Simulation summary

Crystal	Case	Functional	Remark	Ground-state O partial charge from intrinsic atomic orbitals [e]
SiO2 on Si(001) (model 3)	O atom (bonded to 2 Si at 1.59 to 1.65 Å with an angle of 164°; 1.6 Å from the defect's centre; 0.3 Å into the amorphous SiO2 from the interface) at a Si dangling bond (backed by two Si and one O) (charge +1; 1.0 Å into the Si from the interface) in a stack	HSE06	one small model of the interface	-0.86